When Cl incorporated on the S sublattice (site 2 of 3) in SnTaS3Se [P3m1] (1 in 12) is calculated with r²SCAN-L (remark: doubtful: it includes the strain energy of another functional's geometry), the ΔE_sub is 0.1 eV.